Simulation summary

- CeNiPuO₆ [#163]: r2SCAN+U energy above hull 164 meV/atom, density 7.45 g/cm³